First-principles data

Q: What does r2SCAN give for substitutional carbon complexed with substitutional sulfur (C_Ge–S_Ge) in diamond-cubic Ge (total spin moment of 1 μB in the +1 charge state and 0 μB in the 0 charge state) (remark: such values missed their lab check)?
A: The emission width at 0 K (electron capture at charge +1) is 0.10 eV.